{"compound": "amorphous SiO2 presenting 1.4 free OH per nm²", "system": "ligand transfer O* + SOCl2 → O-SOCl* + Cl*, which hands Cl to a top Si atom (originally bonded to 4 O), surface unit cell of 1.45 nm²", "method": "transition-state theory on HSE06-D3(BJ)//r²SCAN+rVV10", "remark": "not checked against measurements; one patch of a glass that a learned potential made; the barrier may be largely the molecule's release from another site; the site is in a strained three-membered ring; the surface is metastable, as it has a lower form", "log10 of the rate of crossing the barrier in s⁻¹ (from the gas at 1 Torr, per free site, 150 °C)": -12.0, "log10 of the rate of crossing the barrier in s⁻¹ (from the gas at 1 Torr, per free site, 250 °C)": -9.6, "log10 of the rate of crossing the barrier in s⁻¹ (from the gas at 1 Torr, per free site, 350 °C)": -8.0, "log10 of the rate constant of crossing the barrier in s⁻¹ (from the adsorbed state, 150 °C)": -7.9, "log10 of the rate constant of crossing the barrier in s⁻¹ (from the adsorbed state, 250 °C)": -3.9, "log10 of the rate constant of crossing the barrier in s⁻¹ (from the adsorbed state, 350 °C)": -1.1}
{"compound": "Cl-passivated Si(001)-(2×1) with −1.5% biaxial in-plane strain", "system": "reaction H(g) + Cl* → HCl(g) (abstraction by a radical) at a surface Si atom, surface cell area 2.29 nm²", "method": "transition-state theory on r²SCAN+rVV10", "remark": "this method missed its lab check on barriers", "log10 of the rate of crossing the barrier in s⁻¹ (from the gas at 1 Torr, per free site, 400 °C)": 4.5, "log10 of the rate of crossing the barrier in s⁻¹ (from the gas at 1 Torr, per free site, 600 °C)": 4.8, "log10 of the rate of crossing the barrier in s⁻¹ (from the gas at 1 Torr, per free site, 800 °C)": 5.1, "log10 of the rate of crossing the barrier in s⁻¹ (from the gas at 1 Torr, per free site, 1000 °C)": 5.2}
{"compound": "clean Si(001)-2×1, with its top two layers of Ge", "system": "reaction Si2H6(g) → Si2H5* + H* (dissociative adsorption) at the two atoms of one dimer (bare Ge and bare Ge), 2.36 nm² cell", "method": "transition-state theory on RPBE//r²SCAN+rVV10", "remark": "r2SCAN+rVV10 missed its lab check on barriers", "log10 of the rate of crossing the barrier in s⁻¹ (from the gas at 1 Torr, per free site, 400 °C)": -5.0, "log10 of the rate of crossing the barrier in s⁻¹ (from the gas at 1 Torr, per free site, 600 °C)": -3.4, "log10 of the rate of crossing the barrier in s⁻¹ (from the gas at 1 Torr, per free site, 800 °C)": -2.4, "log10 of the rate of crossing the barrier in s⁻¹ (from the gas at 1 Torr, per free site, 1000 °C)": -1.7}
{"compound": "H/Ge(110) surface, H-covered everywhere but the reaction site", "system": "reaction SiH2Cl2(g) → SiH2Cl* + Cl* (dissociative adsorption) at two bonded surface atoms (bare Ge and bare Ge), surface cell area 1.36 nm²", "method": "transition-state theory on HSE06-D3(BJ)//r²SCAN+rVV10 with a ωB97M-V cluster correction", "remark": "r2SCAN+rVV10 missed its lab check on barriers", "log10 of the rate of crossing the barrier in s⁻¹ (from the gas at 1 Torr, per free site, 300 °C)": -0.1, "log10 of the rate of crossing the barrier in s⁻¹ (from the gas at 1 Torr, per free site, 400 °C)": 0.1, "log10 of the rate of crossing the barrier in s⁻¹ (from the gas at 1 Torr, per free site, 500 °C)": 0.2, "log10 of the rate constant of crossing the barrier in s⁻¹ (from the adsorbed state, 300 °C)": 7.0, "log10 of the rate constant of crossing the barrier in s⁻¹ (from the adsorbed state, 400 °C)": 7.6, "log10 of the rate constant of crossing the barrier in s⁻¹ (from the adsorbed state, 500 °C)": 8.1}